1. RbSb2Se4 (P-1), (001) surface, 9.3 Å film: optPBE-vdW E_vac − E_CBM 3.54 eV
2. Fe2AgS3 (No. 64), N_{S} (4-fold site), site fraction 1/12: DFT (PBEsol) (remark: doubtful: the cells may be in different spin or electronic states, so their differences needn't come from the stated change) substitution energy 1.25 eV
3. BaCa2Mg2In2 (No. 166): vdW-DF-C09 average DOS within approximately ±0.4 eV of the Fermi level 0.609 states/eV per atom
4. Y2RhSn(100) (No. 11), 5.8 Å slab: TASK average DOS within approximately ±0.2 eV of the Fermi level 0.626 states/eV per atom
5. SrFeN2(110) (No. 14), 8.8 Å slab: DFT (r2SCAN) work function φ 1.90 eV
6. ZrPt5Zn4(110) (No. 123), 6.1 Å slab: hybrid DFT (HSE06) calculated bandgap energy 0.00 eV
7. GaAlAsSb(010) (No. 25), 10.5 Å slab: DFT (PBEsol) γ_surf 0.65 J m-2
8. YHBrI (P63mc), S substituting for Br, 1 in 8: SCAN+rVV10 (remark: doubtful: the moment doesn't fit the electron count, so bands are partly filled on this k-mesh) total magnetic moment per cell 0.889 μ_B, maximum local spin moment 0.174 μ_B